First-principles data

CH3CH2I adsorbate on Rh(111) with a preadsorbed Me-amd density of 2.5 nm⁻², 1.57 nm² cell, Me-amd: N,N'-dimethylacetamidinate by RPBE//rev-vdW-DF2 (remark: the same calculation in rev-vdW-DF2 missed its lab check on clean surfaces) -> surface binding energy of the adsorbate, E_b (negative if bound) 0.47 eV
rutile GeO2 (P42/mnm) doped with W on 6.25% of the Ge sites (2.2×10²¹ cm⁻³), periodic array of neutral dopants, at the undoped r2SCAN lattice, site symmetry mmm, no spin-orbit coupling by HSE06 on r2SCAN geometries (remark: not checked against measurements; another form is close in energy, and other methods may prefer it) -> calculated band-centre energy of the second-lowest majority-spin gap-state band, referenced to the VBM 3.05 eV, calculated lower band edge of the next-to-lowest majority-spin impurity band in the gap, above E_V 3.02 eV, calculated upper band edge of the second-lowest majority-spin defect band in the gap, relative to the valence band top 3.12 eV, filled fraction of the second-lowest in-gap impurity band (majority spin) 100 %, W site projection of the second-lowest spin-majority in-gap defect band 70 %, 2nd-lowest majority-spin in-gap IB weight on W's neighbors 20 %
1.4×10²¹ cm⁻³ Te-doped GaAlAs2 (P-4m2 host, As-site dopant fraction 6.25%), ordered alloy, periodic array of neutral dopants, at the undoped r2SCAN lattice, no spin-orbit coupling by LAK on r2SCAN geometries (remark: the same calculation in HSE06 missed its lab check; the sampled k-points may miss some valleys) -> shift of the absorption edge to higher energy in the dopant-free host with the same number of extra electrons in jellium 0.366 eV, optical mass of the pristine host at the same free-electron density with compensating jellium 0.386 mₑ, Drude plasma frequency of the pristine host with the same electron concentration and a uniform compensating background 2.21 eV
gallium dangling bond back-bonded to three arsenic atoms near the interface of Al2O3 with the (110) surface of In0.5Ga0.5As, 1.2 Å into the In0.5Ga0.5As from interface 1, the upper (110) face of In0.5Ga0.5As against Al2O3, total charge 0, reaction: Ga-H + H2O → Ga-OH + H2 by HISS (remark: one path at one site in one model; not checked against measurements) -> energy of the initial state with respect to a lone neutral passivated site and a free H2O molecule -0.34 eV, energy of the activated complex (ref. charge-neutral passivated site alone and free H2O) 0.55 eV